Simulation summary

Compound & Space group & experiment & Theory & Computed band gap [eV] \\
\hline
Mn4Zn & #87 & - & r²SCAN & 0.00 \\
Be4Ga2Ge3SiN10 & #4 & - & r2SCANh & 4.85 \\
CuPt2ScO6 & P42/nnm & - & r²SCAN & 0.00 \\
HfNbNi2 & R-3m & - & r²SCAN & 0.00 \\
Na4Li7Cu3SnTe9 & #20 & - & HSEsol & 0.85 \\
AuSbS3 & #11 & - & r2SCAN+rVV10 & 0.45 \\
HgGaTe2Cl & Cm & - & r2SCAN+rVV10 & 1.39 \\
Al2SeO6 & P21212 & - & HSE06 & 4.96 \\
Sr2ZnO2(SeO4) & #14 & - & r²SCAN & 2.52 \\
Cs2BaTiS5 & P21 & - & HSE06 & 1.30 \\
Li2AgF6 & #136 & - & PBE0 & 3.12 \\
SbBr2Cl9 & #2 & - & HSE06 & 2.93 \\
Y8MnFe4Sc2GaO24 & #80 & - & HSE06 & 2.73 \\
triphosphorus pentanitride (P3N5) & #58 & P3N5 (amorphous): optical gap 5.1 eV (film, approximate value) & r²SCAN & 2.55 \\
CuHg3AlO5 & #164 & - & r2SCAN+rVV10 & 0.00 \\
ScCr2Co & #216 & - & r²SCAN & 0.00 \\